First-principles data

rev-vdW-DF2 run on SiMe3(NEt2) adsorbed on Ru(0001), with a quarter layer of O in hcp hollows (2×2), undissociated, 0.99 molecules/nm² finished: shortest bond from adsorbate H to surface Ru = 2.04 Å
ωB97M-V/C-PCM//B3LYP-D4 run on the aqueous cleavage of the Si-N bond of Si(NH2)2F-NHSiH3 (a cluster model of silicon nitride) by HF with H3PO4, 3 further explicit waters, etchant at 1 mol/L, its parts already together, associative path (remark: this method missed its lab check; in ωB97M-V/SMD it lies below a neighboring minimum, so is no barrier from that side) finished: Gibbs energy of the second transition state relative to the separated reactants (H transfer, 25 °C) = -49.2 kJ/mol
PBEsol (partly with r2SCAN force constants) + T-matrix and Boltzmann transport run on diamond (carbon), vanadium on a lattice site, charge state +1, off-center V, free-carrier scattering neglected, defect concentration 1×10²⁰ cm⁻³ (remark: the same calculation in r2SCAN missed its lab check on dopants that give free carriers; from a small supercell, whose images affect the defect strongly) finished: reduction of the lattice thermal conductivity at 300 K = 75 %, added thermal resistivity at 300 K = 1.3 m K/kW
r2SCAN+rVV10 run on SiH4 bound to hydroxylated monoclinic HfO2(-111), areal OH densities: terminal 2.3/nm², bridging 2.3/nm², undissociated, 0.76 molecules/nm² finished: net Bader charge on the adsorbate = 0.19 e, vacuum level shift on adsorption = 0.12 eV
DFT-HSE06 run on monoclinic gallium oxide, substitutional N impurity at the O site, at the O site with 3 Ga neighbors (average distance 1.87 Å), spin moment 1 μB in the 0 charge state and 0 μB in the -1 charge state, with the -1 charge state in a metastable structure (remark: the host also self-traps holes; such energies were too low in their lab check) finished: vertical emission energy if radiative (hole capture at charge -1) = 1.88 eV, vertical photoionization energy (hole release from charge 0) = 4.08 eV
transition-state theory on rev-vdW-DF2//r2SCAN+rVV10 (no better than guessing on published processes) run on clean (0001) surface of ruthenium in comparison with amorphous SiO2 bearing 4.1 OH per square nanometer, initial uptake of RuO4 after the inhibitor C6H6 (100 Pa; a layer with a one-molecule gap in each cell wherever it stays), precursor gas at 10 Pa (remark: this method missed its lab check on sticking probabilities; first steps on ideal surfaces, not a film's selectivity; one patch of a glass that a learned potential made; the limits are for a further step that takes 1 s or no time; the slab has a lower form; this approach missed its lab check on selectivity; uptake on Ru(0001) may be too high) finished: lower limit of log10 of the uptake rate on Ru(0001) over that on SiO2 (150 °C) = 12.2, upper limit of log10 of the uptake rate on Ru(0001) over that on SiO2 (150 °C) = 24.7
LAK with a full core hole on r2SCAN geometries run on am-InGaZnO4, O atom (neighbours Ga at 1.87 Å (which has 4 O), Ga at 1.92 Å (4 O), In at 2.11 Å (5 O); 2.56 Å from the defect) at an O vacancy (charge +2; the missing O was bonded to 2 In and 2 Ga; nearest metals Ga at 2.2 Å, In at 2.3 Å, Ga at 2.3 Å, In at 2.7 Å and Zn at 3.0 Å), convolved with a 1 eV broadening function, energies calibrated on the observed peak of ZnO (remark: such values missed their lab check; a learned potential made the glass; includes a lasting rearrangement of the glass) finished: onset of the O K-edge absorption (where the cross-section reaches 0.25 Mb) = 531.76 eV, centroid of the O K-edge absorption (over 528 to 548 eV) = 538.72 eV, peak energy of the O K-edge absorption (1st of 4 peaks) = 533.5 eV, peak energy of the O K-edge absorption (2nd of 4 peaks) = 538.0 eV, peak energy of the O K-edge absorption (3rd of 4 peaks) = 542.9 eV, peak energy of the O K-edge absorption (4th of 4 peaks) = 546.0 eV
PBE0-D3(BJ)/SMD//B3LYP-D4 run on GeF3-GeH3 + F⁻ reaction in water (Ge-Ge cleavage, Ge cluster model), associative attack at 1 molar etchant, with 3 more water molecules included explicitly (remark: this method missed its lab check) finished: Gibbs energy of the product complex relative to the separated reactants (25 °C) = 1.7 kJ/mol